Simulation summary

r²SCAN predicts that Ca2YCu2 (P4/mbm) has a calcium electric field gradient (Vzz) of -1.49 ×10²¹ V/m², an EFG asymmetry parameter η at the Ca site of 0.82, a Ca quadrupolar coupling constant CQ (absolute value) of 1.47 MHz, a highest nuclear quadrupole resonance frequency of calcium of 0.292 MHz, an yttrium electric field gradient (Vzz) of 2.74 ×10²¹ V/m² and an EFG asymmetry parameter η at the Y site of 0.00.

r²SCAN + spin-orbit coupling gives monoclinic TeAt3 (#12) a SOC-corrected r2SCAN band gap of 0.77 eV.

r²SCAN gives orthorhombic Cs-Rb-Mg-Sn compound CsRbMgSn (#38) a convex hull distance ΔE_hull of 6 meV atom⁻¹, a cohesive energy of the solid of 1.84 eV atom⁻¹, a ρ_calc of 3.27 g/cm3 and a heat of formation with spin-orbit effects included of -0.238 eV atom⁻¹.

r²SCAN+U+rVV10 gives rhombohedral K3Na3MnBr8 (potassium sodium manganese bromide) (#166) an electron DOS mass mde of 0.39 mₑ, an effective density of states in the conduction band at 300 K of 6.2e+18 cm^-3, a CB1–CB2 separation within the CBM spin channel of 0.28 eV, a mh* of 4.2 mₑ, a valence-band density-of-states effective mass of 4.5 mₑ and a valence-band effective DOS at 300 K of 2.4e+20 cm^-3.

r²SCAN gives orthorhombic Ti-Fe-Sn compound Ti5FeSn3 (#57) a cell volume per atom of 17.9 A^3/atom.

r²SCAN gives tetragonal Ca-Ir-Al compound CaIr2Al2 (#127) a DOS(EF) of 0.27 per eV per atom.

r²SCAN predicts that cubic HfOS (#198) has a VB1–VB2 splitting of 0.00 eV.

r²SCAN predicts that Ca8RhSn2 (C2/m) has a C11 of 47.8 GPa, a C12 of 23.7 GPa, a C13 of 17.3 GPa, a C22 of 63.1 GPa, a C23 of 22.0 GPa and a C33 of 51.3 GPa.